DFT results

scheelite-type ScVO4 (I41/a), neutral Sc vacancy, 24-atom cell, from the pure elements by DFT-HSE06 (remark: doubtful: it includes the strain energy of another functional's geometry) -> defect formation enthalpy ΔH_f 15.3 eV
ordered Zr0.5Ti0.5Fe (P4/mmm, no. 123) by DFT-PBEsol -> ΔE_f -0.3 eV atom⁻¹